DFT results

Within DFT (PBE), Nb substituting for Ti in BaTiO3 in Amm2 (under +0.5% of biaxial strain in the (001) plane, 1 in 6) (remark: doubtful) is found to have a substitution energy E_sub of 1.18 eV.